compound & symmetry & system & theory & remark & formation energy [eV] \\
\hline
Mg3Cd5Se2Te6 & R3m & neutral Mg_{Cd} center (site 2 of 5), 48-atom supercell, elemental reference states & r²SCAN+D3(BJ) & doubtful: it includes the strain energy of another functional's geometry & -1.06 \\
In3AlN4 & Pm & neutral Al_{In} center (site 2 of 3), 32-atom supercell, elemental reference states & r²SCAN & - & -3.19 \\
BiSbSe3 & - & neutral Sb vacancy in a sheet, 35-atom cell, from the pure elements & DFT-LDA & - & 2.50 \\
MgAg & R-3m & neutral V_{Ag} center, Mg-rich environment, 32 atoms per supercell & GGA-PBEsol & - & 0.77 \\
Ni2Al5 & P63/mmc & neutral Al-on-Ni antisite (12-fold site), 28-atom cell, Ni-rich & SevenNet-l3i5 (machine-learned potential) & - & 2.61 \\
Zr4CuHg & P4/mmm & neutral Cu_{Hg} center, 24-atom supercell, elemental reference states & PET-OMat-S (machine-learned potential) & - & 0.39 \\
Ba2ZrNbO6 & P4/mmm & neutral Nb_{i} center, 30-atom supercell, elemental reference states & PW91 & doubtful: it includes the strain energy of another functional's geometry & 7.37 \\
Zr2Fe & I4/mcm & neutral Fe-on-Zr antisite, 24-atom cell, Fe-rich & SevenNet-0 (machine-learned potential) & - & 0.66 \\